ωB97M-V//r²SCAN+rVV10 run on amorphous SiO2 (4.1 OH/nm²), etch step (*O)2SiF(OH) + HF(g) + NH3(g) → (*O)2SiF2 + H2O(g) + NH3(g) (HF replacing OH, with NH3 as the proton's relay), at a site where one Si atom starts bonded to F at 1.59, O at 1.59, O at 1.61, O at 1.63 Å, 1.45 nm² cell (remark: not checked against measurements; one patch of a glass that a learned potential made; one site of one small amorphous model; the reference surface relaxed to a lower form; the surface is metastable, as it has a lower form) finished: reaction energy at infinite separation of both reactants and products = -0.27 eV
r²SCAN+rVV10 run on a 3-atom Bi cluster on hydroxylated monoclinic HfO2(-111), with 2.3 terminal OH and 2.3 bridging OH per nm², lowest form found, unreacted with the surface (remark: this method missed its lab check) finished: −E_form per atom of the adsorbed cluster, relative to isolated adatoms (positive = stable) = 1.21 eV, binding energy of one atom to the rest of the adsorbed cluster, relative to an isolated adatom (positive if bound) = 1.60 eV, average energy per atom needed to remove all atoms of the cluster from the surface to vacuum as free atoms = 1.88 eV